Simulation summary

[B2GP-PLYP-D3(BJ)//ωB97X-D3(BJ)] gaseous NiPr2, name: diisopropylaminyl radical: EA_ad = 0.74 eV
[PBE0-D3(BJ)//ωB97X-D3(BJ)] gaseous Mo(EtCp)(CO), name: carbonyl(ethylcyclopentadienyl)molybdenum (remark: not checked against measurements; a ground state's spin is unsure): EA_ad = 0.76 eV, first VDE of the corresponding monoanion = 0.85 eV
[ωB97M-V//ωB97X-D3(BJ)] gaseous FeF(CO)2, name: dicarbonylfluoroiron (remark: not checked against measurements; unsure, as CCSD(T) disagrees; a ground state's spin is unsure; spin-contaminated): EA_ad = 1.64 eV
[ωB97M-V//ωB97X-D3(BJ)] gaseous Si(SiMe3)F, name: fluoro(trimethylsilyl)silicon (remark: not checked against measurements): EA_ad = 1.02 eV
[PBE0-D3(BJ)//ωB97X-D3(BJ)] gaseous Pd(allyl)2, name: bis(allyl)palladium (remark: not checked against measurements; the ion is at best metastable): EA_ad = -0.04 eV, first VDE of the corresponding monoanion = 0.74 eV
[ωB97M-V//ωB97X-D3(BJ)] gaseous ZnMe(OMe2), name: (dimethyl ether)(methyl)zinc (remark: not checked against measurements): adiabatic electron affinity (AEA) with the anion as a loose complex of fragments = 0.81 eV
[ωB97M-V//ωB97X-D3(BJ)] gaseous RhCp(thf), name: (cyclopentadienyl)(tetrahydrofuran)rhodium (remark: not checked against measurements; a ground state's spin is unsure): adiabatic electron affinity (AEA) with the anion as a loose complex of fragments = 0.01 eV, anion vertical detachment energy (anion consists of loosely bound fragments) = 0.73 eV
[ωB97M-V//ωB97X-D3(BJ)] gaseous AlBr2(PMe3), name: dibromo(trimethylphosphine)aluminium (remark: not checked against measurements): EA_ad = 1.70 eV
[r2SCAN-D4//ωB97X-D3(BJ)] gaseous Ni(CO)2(SMe2), name: dicarbonyl(dimethyl sulfide)nickel (remark: not checked against measurements; the double hybrid and the other functionals disagree; more diffuse functions might bind the anion more): EA_ad = 0.51 eV, first VDE of the corresponding monoanion = 0.55 eV
[r2SCAN-D4//ωB97X-D3(BJ)] gaseous AlMe2(OH), name: hydroxodimethylaluminium (remark: not checked against measurements; the ion is at best metastable): EA_ad = 0.01 eV, first VDE of the corresponding monoanion = 0.70 eV
[ωB97M-V//ωB97X-D3(BJ)] gaseous HOB(OH)B(O)OH (remark: not checked against measurements): EA_ad = 2.94 eV
[ωB97M-V//ωB97X-D3(BJ)] gaseous AuCl(PMe3), name: chloro(trimethylphosphine)gold (remark: not checked against measurements; the ion is at best metastable; a dipole-bound anion wouldn't show in this basis): adiabatic electron affinity (AEA) with the anion as a loose complex of fragments = -0.57 eV
[ωB97M-V//ωB97X-D3(BJ)] gaseous Te(NEtMe), name: (ethylmethylamido)tellurium (remark: not checked against measurements): EA_ad = 1.64 eV
[ωB97M-V//ωB97X-D3(BJ)] gaseous Hf(iPr)Cl2, name: dichloro(isopropyl)hafnium (remark: not checked against measurements): EA_ad = 1.04 eV
[ωB97M-V//ωB97X-D3(BJ)] gaseous MnO2F, name: fluorodioxomanganese (remark: not checked against measurements; unsure, as CCSD(T) disagrees; the double hybrid and the other functionals disagree; a ground state's spin is unsure): EA_ad = 3.48 eV
[r2SCAN-D4//ωB97X-D3(BJ)] gaseous Ta(NtBu)(NH2)3, name: triamido(tert-butylimido)tantalum (remark: not checked against measurements; the ion is at best metastable): EA_ad = -0.36 eV, first VDE of the corresponding monoanion = 0.64 eV